1. gas-phase reaction SiCl4(OH2) → SiCl4 + H2O: PBE0-D3(BJ) (remark: not checked against measurements; a ligand is only loosely held) bond dissociation enthalpy, ΔH_298 3.4 kJ/mol, reaction entropy at 298 K and 1 bar 76 J/(mol K)
2. the gas-phase reaction V(OtBu)4 → V(OtBu)3 + OtBu: ωB97M-V//PBE0-D3(BJ) (remark: not checked against measurements) bond dissociation enthalpy, ΔH_298 346.8 kJ/mol, Gibbs free energy of reaction at 298 K and 1 bar 274 kJ/mol, Gibbs free energy of reaction at 500 K and 1 bar 224 kJ/mol, Gibbs free energy of reaction at 700 K and 1 bar 175 kJ/mol
3. gas-phase reaction Co(SiCl3)(CO)4 → Co(SiCl3)(CO)3 + CO: r2SCAN-D4//PBE0-D3(BJ) (remark: this method missed its lab check; a ground state's spin is unsure) bond dissociation enthalpy, ΔH_298 168.6 kJ/mol
4. gas-phase reaction Hf(NMe2)4(AsH3) → Hf(NMe2)4 + AsH3: CCSD(T)//PBE0-D3(BJ) (remark: not checked against measurements; a ligand is only loosely held) bond dissociation enthalpy, ΔH_298 15.1 kJ/mol
5. gas-phase reaction SiMe3(acac) → SiMe2(acac) + Me, acac: acetylacetonato: ωB97M(2)//PBE0-D3(BJ) bond dissociation enthalpy, ΔH_298 189.3 kJ/mol
6. the gas-phase reaction YI → Y + I: CCSD(T)//PBE0-D3(BJ) (remark: not checked against measurements; the program warned about an electronic state) bond dissociation enthalpy, ΔH_298 361.9 kJ/mol
7. the gas-phase reaction RhCp(C2H4)2 → Rh(C2H4)2 + Cp: ωB97M-V//PBE0-D3(BJ) (remark: not checked against measurements; unsure, as CCSD(T) disagrees) bond dissociation enthalpy, ΔH_298 328.4 kJ/mol, Gibbs free energy of reaction at 298 K and 1 bar 270 kJ/mol, Gibbs free energy of reaction at 500 K and 1 bar 230 kJ/mol, Gibbs free energy of reaction at 700 K and 1 bar 190 kJ/mol
8. gas-phase reaction ZrCl3(OSiH3) → ZrCl3 + OSiH3: ωB97M-V//PBE0-D3(BJ) (remark: not checked against measurements) bond dissociation enthalpy, ΔH_298 546.9 kJ/mol, Gibbs free energy of reaction at 298 K and 1 bar 498 kJ/mol, Gibbs free energy of reaction at 500 K and 1 bar 462 kJ/mol, Gibbs free energy of reaction at 700 K and 1 bar 427 kJ/mol
9. gas-phase reaction NbF4(NMe2) → NbF4 + NMe2: ωB97M(2)//PBE0-D3(BJ) (remark: not checked against measurements) bond dissociation enthalpy, ΔH_298 307.3 kJ/mol
10. gas-phase reaction InCl2(acac) → InCl(acac) + Cl, acac: acetylacetonato: CCSD(T)//PBE0-D3(BJ) (remark: not checked against measurements) bond dissociation enthalpy, ΔH_298 384.5 kJ/mol
11. gas-phase reaction AuCl(N2) → AuCl + N2: ωB97M(2)//PBE0-D3(BJ) (remark: this method missed its lab check) bond dissociation enthalpy, ΔH_298 110.5 kJ/mol
12. gas-phase reaction Rh(allyl)(CO)3 → Rh(CO)3 + allyl: r2SCAN-D4//PBE0-D3(BJ) (remark: not checked against measurements) bond dissociation enthalpy, ΔH_298 216.4 kJ/mol
13. gas-phase reaction BiMe → Bi + Me: CCSD(T)//PBE0-D3(BJ) (remark: not checked against measurements) bond dissociation enthalpy, ΔH_298 162.3 kJ/mol
14. gas-phase reaction TeHI → TeH + I: CCSD(T)//PBE0-D3(BJ) (remark: spin-orbit coupling is treated only roughly) bond dissociation enthalpy, ΔH_298 153.1 kJ/mol
15. gas-phase reaction Ga(mmp) → Ga + mmp, mmp: 1-methoxy-2-methyl-2-propoxo: r2SCAN-D4//PBE0-D3(BJ) (remark: not checked against measurements) bond dissociation enthalpy, ΔH_298 403.4 kJ/mol
16. gas-phase reaction AlHF2 → AlHF + F: r2SCAN-D4//PBE0-D3(BJ) (remark: not checked against measurements) bond dissociation enthalpy, ΔH_298 643.7 kJ/mol
17. the gas-phase reaction SnCl2(NHMe2) → SnCl2 + HNMe2: PBE0-D3(BJ) (remark: not checked against measurements) bond dissociation enthalpy, ΔH_298 111.8 kJ/mol, reaction entropy at 298 K and 1 bar 164 J/(mol K)
18. the gas-phase reaction Ga(allyl)3 → Ga(allyl)2 + allyl: CCSD(T)//PBE0-D3(BJ) (remark: not checked against measurements; the program warned about an electronic state) bond dissociation enthalpy, ΔH_298 248.7 kJ/mol
19. gas-phase reaction ZnEt2(PMe3) → ZnEt2 + PMe3: ωB97M(2)//PBE0-D3(BJ) (remark: not checked against measurements) bond dissociation enthalpy, ΔH_298 32.4 kJ/mol
20. gas-phase reaction Ru(C6H6)(dmbd) → Ru(C6H6) + dmbd, dmbd: 2,3-dimethylbutadiene: ωB97M-V//PBE0-D3(BJ) (remark: not checked against measurements; unsure, as CCSD(T) disagrees) bond dissociation enthalpy, ΔH_298 336.4 kJ/mol, Gibbs free energy of reaction at 298 K and 1 bar 278 kJ/mol, Gibbs free energy of reaction at 500 K and 1 bar 238 kJ/mol, Gibbs free energy of reaction at 700 K and 1 bar 198 kJ/mol
21. gas-phase reaction SiH2Br2 → SiH2Br + Br: ωB97M(2)//PBE0-D3(BJ) bond dissociation enthalpy, ΔH_298 387.2 kJ/mol
22. gas-phase reaction Ta(iBu)Cl4 → TaCl4 + iBu: CCSD(T)//PBE0-D3(BJ) bond dissociation enthalpy, ΔH_298 221.0 kJ/mol
23. gas-phase reaction AlMe2(Me-amd) → AlMe2 + Me-amd, Me-amd: N,N'-dimethylacetamidinato: ωB97M(2)//PBE0-D3(BJ) (remark: not checked against measurements) bond dissociation enthalpy, ΔH_298 505.2 kJ/mol
24. gas-phase reaction FeCp(SiH3)(CO)2 → Fe(SiH3)(CO)2 + Cp: r2SCAN-D4//PBE0-D3(BJ) (remark: not checked against measurements; a ground state's spin is unsure) bond dissociation enthalpy, ΔH_298 423.7 kJ/mol
25. gas-phase reaction Pd(guan)2 → Pd(guan) + guan, guan: N,N'-diisopropyl-2-dimethylamidoguanidinato: ωB97M-V//PBE0-D3(BJ) (remark: not checked against measurements) bond dissociation enthalpy, ΔH_298 330.2 kJ/mol, Gibbs free energy of reaction at 298 K and 1 bar 255 kJ/mol, Gibbs free energy of reaction at 500 K and 1 bar 204 kJ/mol, Gibbs free energy of reaction at 700 K and 1 bar 154 kJ/mol
26. gas-phase reaction B(CF3)Cl2 → BCl2 + CF3: ωB97M-V//PBE0-D3(BJ) (remark: not checked against measurements) bond dissociation enthalpy, ΔH_298 428.8 kJ/mol, Gibbs free energy of reaction at 298 K and 1 bar 378 kJ/mol, Gibbs free energy of reaction at 500 K and 1 bar 343 kJ/mol, Gibbs free energy of reaction at 700 K and 1 bar 309 kJ/mol
27. gas-phase reaction Ta(NtBu)Br3 → Ta(NtBu)Br2 + Br: CCSD(T)//PBE0-D3(BJ) bond dissociation enthalpy, ΔH_298 409.5 kJ/mol
28. gas-phase reaction CH2I2 → CH2I + I: ωB97M-V//PBE0-D3(BJ) bond dissociation enthalpy, ΔH_298 202.4 kJ/mol, Gibbs free energy of reaction at 298 K and 1 bar 161 kJ/mol, Gibbs free energy of reaction at 500 K and 1 bar 133 kJ/mol, Gibbs free energy of reaction at 700 K and 1 bar 104 kJ/mol
29. gas-phase reaction ScCl2(NCO) → ScCl2 + NCO: ωB97M(2)//PBE0-D3(BJ) (remark: not checked against measurements) bond dissociation enthalpy, ΔH_298 504.0 kJ/mol
30. gas-phase reaction AlCl2(NiPr2) → AlCl2 + NiPr2: r2SCAN-D4//PBE0-D3(BJ) (remark: not checked against measurements) bond dissociation enthalpy, ΔH_298 350.5 kJ/mol
31. gas-phase reaction Mo(NtBu)2I2 → Mo(NtBu)2I + I: ωB97M-V//PBE0-D3(BJ) bond dissociation enthalpy, ΔH_298 266.0 kJ/mol, Gibbs free energy of reaction at 298 K and 1 bar 221 kJ/mol, Gibbs free energy of reaction at 500 K and 1 bar 189 kJ/mol, Gibbs free energy of reaction at 700 K and 1 bar 158 kJ/mol
32. gas-phase reaction ScCp2(OSiMe3) → ScCp2 + OSiMe3: PBE0-D3(BJ) (remark: not checked against measurements) bond dissociation enthalpy, ΔH_298 497.1 kJ/mol, reaction entropy at 298 K and 1 bar 195 J/(mol K)